Within rev-vdW-DF2, the band of the rock of CH3 bonded to N (mixed with the antisymmetric deformation of CH3 bonded to N; the highest in wavenumber of 3 such; one mode per cell) at the reacting site after the step N-H* + Mo(NtBu)2(NMe2)2 → N-Mo(NtBu)2(NMe2)* + HNMe2 on (0001) surface of β-Si3N4 bearing 6.0 NH2 and 6.0 NH per square nanometer (cell area 1.5 nm²) (remark: such values missed their lab check in r2SCAN+rVV10; the product may have lower forms) is found to have a wave number (harmonic) of 1226 cm^-1. Within r2SCAN+rVV10, the band of the rock of CH3 bonded to Hf (the lower in wavenumber of 2 such; one mode per cell) at the reacting site after the step O-H* + Hf(MeCp)2Me(OMe) → O-Hf(MeCp)2Me* + MeOH on hydroxylated α-cristobalite SiO2(101) (single silanols, 4.9 OH/nm²) (cell area 1.6 nm²) (remark: such values missed their lab check in r2SCAN+rVV10; the product may have lower forms) is found to have a wave number (harmonic) of 598 cm^-1 and a harmonic frequency with H replaced by D of 456 cm^-1. Within r2SCAN+rVV10, the band of the antisymmetric C-H stretch of CH3 bonded to Al (10 modes per cell) at the reacting site after the step O-SiMe3* + Al2Me6 → O-Al2Me5* + SiMe4 (earlier: SiMe3(NMe2) binds at O-H and loses NMe2 as HNMe2) on hydroxylated α-Al2O3(0001), with 15.3 bridging OH per nm² (1.4 nm² cell) (remark: such values missed their lab check in r2SCAN+rVV10; the product may have lower forms) is found to have an intensity-weighted average harmonic wavenumber of 3059 cm^-1, an anharmonic frequency (Morse estimate) of 2929 cm^-1 and a harmonic frequency with H replaced by D of 2260 cm^-1. Within rev-vdW-DF2, the band of the Si-Cl stretch of Cl bonded to Si (one mode per cell) at the reacting site after the step SiHCl3(g) → SiHCl2* + Cl* (at two neighbouring top atoms (bare Si and bare Si)) on otherwise hydrogen-terminated Si(111) surface (cell area 1.2 nm²) (remark: the product may have lower forms) is found to have a wave number (harmonic) of 495 cm^-1. Within PBEsol at r2SCAN's lattice, the N_P–O_P center in zinc-blende gallium(III) phosphide (charge 0, Cs symmetry, local vibrational mode: the 3rd highest of 5) is found to have a harmonic vibrational frequency (64-site supercell, single k-point) of 445 cm^-1. The band of the C-H stretch of CH bonded to two C and two Ru (2 modes per cell) at the reacting site after the step RuCp2 → C10H9Ru* + H* (RuCp2 dissociates at a C-H bond of a ring) on clean (0001) surface of ruthenium (cell area 1.0 nm²) was studied in r2SCAN+rVV10 (remark: such values missed their lab check in r2SCAN+rVV10; the product may have lower forms), where its intensity-weighted average harmonic wavenumber equals 3127 cm^-1, its anharmonic frequency (Morse estimate) equals 2990 cm^-1 and its harmonic frequency with H replaced by D equals 2309 cm^-1. Within HSE06 at r2SCAN's lattice, Ga on As's site next to Si on As's site in zinc-blende GaAs [F-43m] (charge -1, Cs symmetry, local vibrational mode: the highest of 3) (remark: the structure may be metastable in r2SCAN) is found to have a harmonic vibrational frequency (64-site supercell, single k-point) of 398 cm^-1. The P_N–N_i center in wurtzite gallium(III) nitride [P6_3mc, #186] (charge +1, C1 symmetry, local vibrational mode: the 5th highest of 6 found about its light atoms, in a phonon gap) was studied in r2SCAN (remark: its lab check passed, but had no case like this), where its wave number within the harmonic approximation equals 492 cm^-1, its ν̃_harm (¹⁴N → ¹⁵N at the defect's N) equals 491 cm^-1 and its harmonic vibrational frequency with one ¹⁴N atom 1.74 Å from the defect's P replaced by ¹⁵N equals 483 cm^-1. The band of the Al-O stretch of O bonded to Al and two Hf (mixed with the skeletal bend at Hf bonded to six O; one mode per cell) at the reacting site after the step O-H* + AlEt3 → O-AlEt2* + C2H6 on HfO2(-111) (monoclinic, hydroxylated, terminal OH 2.3/nm², bridging OH 2.3/nm²) (cell area 1.3 nm²) was studied in PBEsol (remark: such values missed their lab check in r2SCAN+rVV10; the product may have lower forms), where its wave number (harmonic) equals 743 cm^-1. Within PBEsol at r2SCAN's lattice, the F_O–H_i center in cubic scandium(III) oxide [Ia-3, #206] (charge 0, C1 symmetry, local vibrational mode: the highest of 3) is found to have a harmonic vibrational frequency (80-site supercell, single k-point) of 1354 cm^-1. Mo on In's site next to interstitial O in bixbyite In2O3 [Ia-3] (charge 0, C1 symmetry, local vibrational mode: the 2nd highest of 6) was studied in PBEsol at r2SCAN's lattice (remark: its lab check passed, but had no case like this), where its wave number within the harmonic approximation equals 677 cm^-1. The S_O–V_Zn center in wurtzite zinc(II) oxide [P6_3mc, #186] (charge 0, Cs symmetry, local vibrational mode: the highest of 4 found about its light atoms, mainly a stretch of O-S) was studied in PBEsol at r2SCAN's lattice (remark: its lab check passed, but had no case like this; may lie within the host's longitudinal optical band), where its wave number within the harmonic approximation equals 581 cm^-1. Interstitial H in rhombohedral LaAlO3 [R-3c] (charge -1, Ci symmetry, local vibrational mode: the 3rd highest of 3) was studied in HSE06 at r2SCAN's lattice, where its harmonic vibrational frequency (80-site supercell, single k-point) equals 1099 cm^-1. The band of the symmetric Si-C stretch of CH3 bonded to Si (one mode per cell) at the reacting site after the step O-H* + SiMe3(NMe2) → O-SiMe3* + HNMe2 on O-terminated TiN(111) (a full O layer at the next N sites) with H on 1/3 of the O atoms (cell area 0.9 nm²) was studied in r2SCAN+rVV10 (remark: such values missed their lab check in r2SCAN+rVV10; an idealized termination; the product may have lower forms), where its wave number (harmonic) equals 632 cm^-1 and its harmonic frequency with H replaced by D equals 568 cm^-1. Within HSE06 at r2SCAN's lattice, the B_C–C_i center in carbon (C) [Fd-3m, #227] (charge 0, C1 but nearly Cs symmetry, local vibrational mode: the 2nd highest of 2, mainly a stretch of C-C) is found to have a wave number within the harmonic approximation of 1539 cm^-1. The band of the bend of OH bonded to two Zr (the highest in wavenumber of 4 such; 4 modes per cell) on hydroxylated m-ZrO2(001) with 7.5 bridging OH/nm² (cell area 1.1 nm²) was studied in HSE06-D3(BJ) (remark: such values missed their lab check in r2SCAN+rVV10), where its intensity-weighted average harmonic wavenumber equals 1025 cm^-1. The band of the O-H stretch of hydrogen-bonded OH bonded to Hf and two La (one mode per cell) at the reacting site before the step O-H* + O-HfCl3* → (O)2HfCl2* + HCl (earlier: HfCl4 binds at O-H and loses Cl as HCl) on hydroxylated hexagonal La2O3(0001), with 10.0 OH per nm² (1.2 nm² cell) was studied in r2SCAN+rVV10 (remark: such values missed their lab check in r2SCAN+rVV10; one of several forms of this termination), where its wave number (harmonic) equals 3609 cm^-1 and its harmonic frequency with H replaced by D equals 2627 cm^-1. The band of the C-H stretch of CH3 bonded to N (the 2nd highest in wavenumber of 3 such; 2 modes per cell) at the reacting site after the step SiMe3(NMe2) → SiMe3* + NMe2* on uncovered MgO(100) (cell area 1.4 nm²) was studied in rev-vdW-DF2 (remark: such values missed their lab check in r2SCAN+rVV10; the product may have lower forms), where its intensity-weighted average harmonic wavenumber equals 2775 cm^-1. Within PBEsol, the band of the Ga-O stretch of OH bonded to Ga (one mode per cell) at the reacting site before the step O-SnMe3* + H2O → O-SnMe2(OH)* + CH4 (earlier: SnMe4 binds at O-H and loses Me as CH4) on amorphous InGaZnO4 with 6.9 OH per nm² (1.2 nm² cell) (remark: such values missed their lab check in r2SCAN+rVV10; one small patch, and a learned potential made the glass) is found to have a wave number (harmonic) of 591 cm^-1. Within PBEsol at r2SCAN's lattice, the Be_Si–F_i center in 4H-carborundum [P6_3mc, #186] (4H polytype, charge -1, C1 symmetry, local vibrational mode: the 2nd highest of 5) (remark: may lie within the host's longitudinal optical band) is found to have a wave number within the harmonic approximation of 957 cm^-1. Within r2SCAN+rVV10, the band of the antisymmetric Hf-N stretch of N bonded to two C and Hf (mixed with the rock of CH3 bonded to N; symmetric N-C stretch of CH3 bonded to N; 2 modes per cell) at the reacting site after the step O-H* + Hf(NMe2)4 → O-Hf(NMe2)3* + HNMe2 on Si0.5Ge0.5(100) with OH on the Si atom and H on the Ge atom of every dimer, alternating sides along the row (cell area 1.2 nm²) (remark: one random arrangement of the alloy; the product may have lower forms) is found to have an intensity-weighted average harmonic wavenumber of 542 cm^-1 and a harmonic frequency with H replaced by D of 482 cm^-1. The band of the symmetric C-H stretch of CH3 bonded to Si (3 modes per cell) at the reacting site after the step O-H* + SiMe3(NMe2) → O-SiMe3* + HNMe2 on bixbyite Y2O3(111) hydroxylated to 3.1 bridging OH groups per nm² (cell area 1.9 nm²) was studied in r2SCAN+rVV10 (remark: such values missed their lab check in r2SCAN+rVV10; the product may have lower forms), where its intensity-weighted average harmonic wavenumber equals 2968 cm^-1, its anharmonic frequency (Morse estimate) equals 2838 cm^-1 and its harmonic frequency with H replaced by D equals 2134 cm^-1. Within PBEsol, the band of the antisymmetric deformation of CH3 bonded to three Mo (the higher in wavenumber of 2 such; one mode per cell) at the reacting site after the step OMe* → O* + CH3* (earlier: OMe is adsorbed alone) on clean (110) surface of molybdenum (cell area 1.1 nm²) (remark: such values missed their lab check in r2SCAN+rVV10; the product may have lower forms) is found to have a wave number (harmonic) of 1328 cm^-1. The C_O–C_O center in ordered Hf0.5Zr0.5O2 [Pc, #7] (polar orthorhombic phase, Hf and Zr in alternate (001) planes, charge +4, at a 4-fold site of O, C1 symmetry, local vibrational mode: the 3rd highest of 4) was studied in HSE06 at r2SCAN's lattice (remark: its lab check passed, but had no case like this; the structure may be metastable in r2SCAN), where its wave number within the harmonic approximation equals 980 cm^-1. The V_Sb–H_i center in zinc-blende gallium(III) antimonide (charge 0, Cs symmetry, local vibrational mode: the 2nd highest of 3, a bend or wag of H across its bond to Ga) was studied in PBEsol at r2SCAN's lattice, where its harmonic vibrational frequency (64-site supercell, single k-point) equals 464 cm^-1.